DFT results

Q: What does DFT (r2SCAN) give for the Nb-Mn-Ni compound Nb₂MnNi₉ (P4/mmm, tetragonal)?
A: The formation energy per atom is -0.2 eV atom⁻¹.

Task: estimate the DFT (r2SCAN) result for the Sc-Co-Ru compound Sc₄Co₃Ru (P4/mmm, tetragonal).
Answer: formation energy per atom -0.4 eV atom⁻¹

Task: estimate the r2SCAN+rVV10 result for PuP2S6 (P42/m).
Answer: formation energy per atom -0.8 eV atom⁻¹

Task: estimate the r2SCAN+rVV10 result for Rb₂Hg₂Te₂S (C2/m, monoclinic).
Answer: formation energy per atom -0.7 eV atom⁻¹

Q: What does r2SCAN+rVV10 give for C₁₅H₁₁N₃O₃ (Cc, monoclinic)?
A: The formation energy per atom is 0.0 eV atom⁻¹.

Task: estimate the r2SCAN+U result for La₃Cr₂AmV₂O₁₂ (P2, monoclinic).
Answer: formation energy per atom -3.1 eV atom⁻¹

Task: estimate the DFT (r2SCAN) result for Y₃RuGe₂ (yttrium ruthenium germanide) (Pnma, orthorhombic).
Answer: formation energy per atom -0.8 eV atom⁻¹

Task: estimate the r2SCAN+rVV10 result for potassium hexabromoniobate(IV) (K₂NbBr₆) (P2₁/c, monoclinic).
Answer: formation energy per atom -1.5 eV atom⁻¹

Q: What does DFT (r2SCAN) give for Ti3Cr2Ga6 (Pmmn)?
A: The formation energy per atom is -0.4 eV atom⁻¹.

Q: What does r2SCAN+rVV10 give for Cs₂SrPbSb₂ (cesium strontium lead antimonide) (Ibam, orthorhombic)?
A: The formation energy per atom is -0.7 eV atom⁻¹.

Q: What does r2SCAN+rVV10 give for ordered In₁.₅Ga₀.₅Br₃ (Cmc2₁, orthorhombic)?
A: The formation energy per atom is -0.8 eV atom⁻¹.

Q: What does DFT (r2SCAN) give for calcium stannate (CaSnO₃) (R3̄c, rhombohedral)?
A: The formation energy per atom is -2.5 eV atom⁻¹.

Q: What does DFT (r2SCAN) give for Sr2Ag3RuO6 (C2/m)?
A: The formation energy per atom is -1.5 eV atom⁻¹.

Task: estimate the r2SCAN+rVV10 result for MgGaAlTe₄ (magnesium gallium aluminum telluride) (I4̄, tetragonal).
Answer: formation energy per atom -0.6 eV atom⁻¹

Q: What does DFT (r2SCAN) give for Y₃ScSe₄ (yttrium scandium selenide) (Cmmm, orthorhombic)?
A: The formation energy per atom is -1.9 eV atom⁻¹.

Q: What does DFT (r2SCAN) give for Co3SnB (Pm-3m)?
A: The formation energy per atom is 0.0 eV atom⁻¹.

Q: What does r2SCAN+U give for Rb2Cu3PdF12 (R-3m)?
A: The formation energy per atom is -2.1 eV atom⁻¹.

Task: estimate the r2SCAN+rVV10 result for RbTl2HoBr6 (R3).
Answer: formation energy per atom -1.6 eV atom⁻¹

Task: estimate the DFT (r2SCAN) result for the La-Co-Zn compound LaCo₅Zn₇ (Imm2, orthorhombic).
Answer: formation energy per atom -0.1 eV atom⁻¹

Q: What does DFT (r2SCAN) give for Sr2Pt4GaAs3 (P-4m2)?
A: The formation energy per atom is -0.9 eV atom⁻¹.

Q: What does DFT (r2SCAN) give for Cs₂HfW₃O₁₂ (cesium hafnium tungsten oxide) (C2, monoclinic)?
A: The formation energy per atom is -2.7 eV atom⁻¹.

Task: estimate the DFT (r2SCAN) result for the Co-Ag-Zn compound CoAg₃Zn₄ (P4/mmm, tetragonal).
Answer: formation energy per atom 0.0 eV atom⁻¹

Q: What does DFT (r2SCAN) give for Li₄Ge₂F (Cmmm, orthorhombic)?
A: The formation energy per atom is -1.1 eV atom⁻¹.

Task: estimate the DFT (r2SCAN) result for YZn2Ge2 (Cmcm).
Answer: formation energy per atom -0.4 eV atom⁻¹

Q: What does DFT (r2SCAN) give for Sr2Pb3 (P4/mbm)?
A: The formation energy per atom is -0.6 eV atom⁻¹.

Q: What does DFT (r2SCAN) give for the Hf-Pd-Pt compound HfPd₂Pt (P4/mmm, tetragonal)?
A: The formation energy per atom is -1.0 eV atom⁻¹.

Task: estimate the r2SCAN+rVV10 result for La₂PS (R3̄m, rhombohedral).
Answer: formation energy per atom -2.2 eV atom⁻¹

Q: What does DFT (r2SCAN) give for La₄Ga₂Si₅ (lanthanum gallium silicide) (P2/m, monoclinic)?
A: The formation energy per atom is -0.7 eV atom⁻¹.

Task: estimate the DFT (r2SCAN) result for HgPdF₄ (mercury palladium fluoride) (P2₁/c, monoclinic).
Answer: formation energy per atom -1.5 eV atom⁻¹

Q: What does DFT (r2SCAN) give for the La-In-Sn compound La₃InSn₄ (Fmm2, orthorhombic)?
A: The formation energy per atom is -0.8 eV atom⁻¹.

Q: What does DFT (r2SCAN) give for the Mg-Pt-In compound Mg₂PtIn (P6₃/mmc, hexagonal)?
A: The formation energy per atom is -0.6 eV atom⁻¹.

Q: What does DFT (r2SCAN) give for NaPuO₂(CO₃) (P6₃/mmc, hexagonal)?
A: The formation energy per atom is -2.4 eV atom⁻¹.